Simulation summary

Formula  Case  Functional  Remark  Result
otherwise H-covered Si(110)  band of the Si-H stretch of SiH bonded to Ge and two Si (one mode per cell) at the reacting site before the step Br* + H* → HBr(g) (at two bonded surface atoms (Ge-Br and Ge-H)), 1.3 nm² cell  r2SCAN+rVV10  -  mean length of the stretching bonds 1.492 Å; Cartesian force constant between the bond's two atoms (along the bond) 16.1 eV/Å²
β-trisilicon tetranitride  As substituting for Si (As_Si), orientationally averaged, 1×10²⁰ cm⁻³ defects in the -3 charge state, As displaced on relaxation into an interstitial–vacancy-like pair, without phonon–carrier scattering  r2SCAN + T-matrix and Boltzmann transport  this method missed its lab check on dopants that give free carriers; the defect's scattering is probably a little low; this method makes the pure crystal's conductivity far too high  lattice thermal conductivity at 300 K (free paths limited by boundaries to 20 nm) 14.8 W/(m K); lattice thermal conductivity at 300 K (free paths limited by boundaries to 100 nm) 24.5 W/(m K); lattice thermal conductivity at 300 K (free paths limited by boundaries to 1000 nm) 37.5 W/(m K)